Calculated properties

We ran PET-OMat-S (machine-learned potential) on ZrTiN2 (space group P4/mmm) and found that its E − E(P-6m2) is -68.05 meV/atom.